First-principles data

the gas-phase reaction PtCl₂(CO)₂ + H₂O₂ → Pt(OOH)Cl(CO)₂ + HCl was studied in r2SCAN-D4//ωB97X-D3(BJ) (remark: the same calculation in ωB97M-V missed its lab check on activation energies), where its enthalpy of the singlet transition state relative to the separated reactants at 298 K equals 53.4 kJ mol⁻¹.

Within r2SCAN-D4//ωB97X-D3(BJ), the gas-phase protolysis Pt(CH3)2(CO)2 + CH3CH2OH → Pt(CH3CH2O)(CH3)(CO)2 + CH4 (remark: the same calculation in ωB97M-V missed its lab check on activation energies) is found to have an enthalpy of the singlet transition state relative to the separated reactants at 298 K of 132.1 kJ mol⁻¹.

the gas-phase silylation reaction NiCl$_{2}$ + Si$_{2}$Cl$_{6}$ → Ni(SiCl$_{3}$)Cl + SiCl$_{4}$ was studied in PBE0-D3(BJ)//ωB97X-D3(BJ) (remark: not checked against measurements), where its enthalpy of activation at 298 K (triplet pathway, from separated reactants) equals 63.2 kJ mol⁻¹.

Within PBE0-D3(BJ)//ωB97X-D3(BJ), the gas-phase oxygen transfer Ir(EtCp)(CO) + N2O → IrO(EtCp)(CO) + N2 (remark: the same calculation in ωB97M-V missed its lab check on activation energies; strong spin-orbit coupling is left out; a far lower saddle may exist) is found to have an enthalpy of activation at 298 K (triplet pathway, from separated reactants) of 48.0 kJ mol⁻¹.

Within PW6B95-D3(BJ)//ωB97X-D3(BJ), the gas-phase protolysis GaHF2 + H2 → GaH2F + HF (remark: the same calculation in ωB97M-V missed its lab check on activation energies) is found to have an enthalpy of the singlet transition state relative to the separated reactants at 298 K of 103.9 kJ mol⁻¹.

the gas-phase protolysis Rh(EtCp)(CO)2 + HCOOH → Rh(HCOO)(CO)2 + EtCpH (EtCpH: 1-ethylcyclopentadiene) was studied in PW6B95-D3(BJ)//ωB97X-D3(BJ) (remark: the same calculation in ωB97M-V missed its lab check on activation energies; part of the path wasn't followed, so the barrier may be higher), where its enthalpy of the singlet transition state relative to the separated reactants at 298 K equals 96.0 kJ mol⁻¹.

the gas-phase oxygen transfer Mo(EtCp)2 + N2O → MoO(EtCp)2 + N2 was studied in PW6B95-D3(BJ)//ωB97X-D3(BJ) (remark: the same calculation in ωB97M-V missed its lab check on activation energies; a far lower saddle may exist), where its enthalpy of activation at 298 K (triplet pathway, from separated reactants) equals -10.4 kJ mol⁻¹.

Within PW6B95-D3(BJ)//ωB97X-D3(BJ), the gas-phase protolysis MoO2Cl2 + CH3C(O)OH → MoO2(CH3C(O)O)Cl + HCl (remark: the same calculation in ωB97M-V missed its lab check on activation energies) is found to have an enthalpy of the singlet transition state relative to the separated reactants at 298 K of 19.9 kJ mol⁻¹.